Calculated properties

crystal  symmetry  theory  result
AlY₂Ge₂  Immm, No. 71  r2SCAN  G 56.1 GPa; modulus of elasticity in tension 138 GPa; Poisson's ratio (μ) 0.23; ρ_calc 5.44 g/cm³; bulk modulus under hydrostatic loading 83.9 GPa; universal elastic anisotropy (AU) 0.23
K₃IrC₆N₆  Pbcn, No. 60  r2SCAN  energy above the convex hull 0.0 meV per atom; cohesive energy (E_coh) 5.57 eV/atom; ρ_calc 2.56 g/cm³; E_form (SOC) -0.309 eV/atom
Pd₄Sr₂Sb₃As  P4̄m2, No. 115  r2SCAN  average QTAIM charge of Sr 1.44 e; average QTAIM charge of Pd -0.60 e; average QTAIM charge of Sb -0.05 e; average QTAIM charge of As -0.34 e
GaCs₃P₂  P2₁/c, No. 14  r²SCAN+rVV10  formation energy from the elements -0.6 eV/atom
Cs2TlIn3F12  R-3m  r²SCAN shifted to the HSE06 gap  n(0) 1.52; ion-clamped dielectric constant 2.32; index of refraction n for 589 nm light 1.54; Δn (long-wavelength limit) 0.027; birefringence at 589 nm 0.031; V-number 49
SmB₃H₁₂  Fm3̄c, No. 226  r²SCAN shifted to the HSE06 gap  direct optical absorption onset E_onset at 10 μm⁻¹ 5.97 eV; direct absorption coefficient at 589 nm 0.00 per μm; ideal solar cell efficiency η (thickness L = 0.5 μm, direct absorption) 0.0 %
TlK₄I₅  I4/m, No. 87  r²SCAN+rVV10  E(VB) − E(VB−1) 0.75 eV
Ti₄InSe₈  F4̄3m, No. 216  r2SCAN  ρ_calc 5.13 g/cm³
CH₃Cl  Cmc2₁, No. 36  r²SCAN+rVV10  electron effective mass me* along the b direction 0.72 m_0; effective mass of electrons along the crystallographic c axis 1.1 m_0; me*[100] 1.1 m_0
CuMnF6  P-1  r²SCAN+U  volume per atom 12 Å^3/atom
Ga₂Ti₄CO  P3̄m1, No. 164  r2SCAN  Drude plasma frequency 2.72 eV; rms electron group velocity at EF 3.14 ×10⁵ m/s; figure of merit ρ0λ 21.9 ×10⁻¹⁶ Ω m²; plasma frequency along the direction where it is lowest 1.43 eV; maximum plasma frequency 3.18 eV; ρ0λ along the best axis 16.1 ×10⁻¹⁶ Ω m²
Pd₃Fe  I4/mmm, No. 139  r2SCAN  C11 234 GPa; C12 163 GPa; C13 158 GPa; C33 247 GPa; C44 97.7 GPa; C66 97.7 GPa
LiAl₂O₆H₆Br layered double hydroxide  -  r²SCAN+rVV10  Al quadrupolar coupling constant CQ (absolute value) 0.511 MHz; highest NQR transition frequency for Al 0.153 MHz; Vzz(O) 12.0 ×10²¹ V/m²; EFG asymmetry parameter η at the O site 0.48; O quadrupolar coupling constant CQ (absolute value) 7.40 MHz; highest NQR transition frequency for O 2.13 MHz
Pd₆SrSi₄  P6̄m2, No. 187  r2SCAN  Drude plasma frequency 3.63 eV; rms electron group velocity at EF 4.86 ×10⁵ m/s; figure of merit ρ0λ 19.5 ×10⁻¹⁶ Ω m²; plasma frequency along the direction where it is lowest 2.97 eV; maximum plasma frequency 4.67 eV; ρ0λ along the best axis 12.3 ×10⁻¹⁶ Ω m²
La3Au8Sn3  C2/m  r2SCAN  ρλ along the worst axis 31.0 ×10⁻¹⁶ Ω m²
La5Ir2  C2/c  r2SCAN  N(EF) with SOC 1.00 per eV per atom; atomisation energy per atom including spin-orbit effects 5.17 eV/atom
C₂₀H₂₂N₂NiO₁₀S₂  P1̄, No. 2  r²SCAN+rVV10  formation energy from the elements -0.4 eV/atom
Ti₂LaBaO₅  P4/mmm, No. 123  r²SCAN+U  first-neighbor distance r(Ti–O) 2.00 angstrom; first-neighbor distance r(La–O) 2.63 angstrom; first-neighbor distance r(Ba–O) 2.82 angstrom
silver tungstate  Pnnm, No. 58  r2SCAN  me*[100] 0.33 m_0; electron effective mass me* along the b direction 2.6 m_0
Hg₄Mg₂PuCe  R3̄m, No. 166  r2SCAN  total magnetic moment per atom 0.0 μB per atom
Ga₃Sr₃Si  C2/m, No. 12  r2SCAN  ε″ (interband, 3 eV) 13; ε″ (interband, 5 eV) 5.1
Fr3WH7  Fmm2  r2SCAN  bulk modulus divided by modulus of rigidity 2.30; longitudinal sound velocity 2.24 km/s; transverse sound velocity 1.18 km/s; mean acoustic wave velocity 1.31 km/s; T_Debye 144 K; κph,min 0.35 W m⁻¹ K⁻¹
C₁₀H₁₅N₉Zn  P1̄, No. 2  HSE06  calculated direct gap Eg^dir 3.19 eV; calculated electronic band gap Eg with SOC included 3.17 eV
Mo₂NbSe₄S₂  R3m, No. 160  r²SCAN+rVV10  electronic density of states at the Fermi level N(EF) 0.27 per eV per atom